First-principles data

1. PaZnBr$_{6}$ [C2/m]: r2SCAN+rVV10 minimum zinc–bromine bond distance d$_{min}$ 2.60 Å, minimum protactinium–bromine bond distance d$_{min}$ 2.76 Å
2. In$_{3}$Zn$_{3}$Y$_{2}$ [Pmmm]: DFT-r2SCAN minimum zinc–indium bond distance d$_{min}$ 3.03 Å, shortest Zn–Zn bond length 3.05 Å, minimum yttrium–zinc bond distance d$_{min}$ 3.08 Å, shortest In–In bond length 3.11 Å